{"formula": "In-Ga-Zn oxide (amorphous, 1:2:1 metal atomic ratio)", "case": "In atom (with a share of the trapped electrons; neighbours O at 2.08, 2.17, 2.29 and 2.38 Å; nearest metal Ga at 2.71 Å; 4.93 Å from the defect) at interstitial H (charge -1; as a hydroxyl; nearest metals Ga at 2.4 Å, Ga at 2.5 Å, In at 3.1 Å, Ga at 3.3 Å and Ga at 3.3 Å)", "xc": "r2SCAN", "remark": "a learned potential made the glass; metals trap two of the electrons, and in HSE06 such forms are almost never as stable as charge +1; includes a lasting rearrangement of the glass", "increase in s-electron count within the atomic sphere relative to the same atom without the defect": 0.12}